Simulation summary

At the r²SCAN level, Rb(Sr) in cubic double perovskite Sr2AlTaO6 (1 in 8) shows a unit-cell edge length a of 7.804 Å, a mean distance between the dopant and its 12 nearest neighbours of 2.826 Å and a relative change in volume per atom of 0.647 %.